When a Ga atom (bonded to 4 O; 3.79 Å from the defect) at an O vacancy (charge 0; the missing O was bonded to 2 Ga and 1 Zn; nearest metals Zn at 1.6 Å, Ga at 1.8 Å, Ga at 1.8 Å, Zn at 3.2 Å and In at 3.4 Å) in amorphous InGaZnO4 (cooled at 270 K/ps) is calculated with LAK on r²SCAN geometries (remark: such values missed their lab check; a learned potential made the glass), the ⁷¹Ga quadrupolar coupling constant C_Q is 7.8 MHz.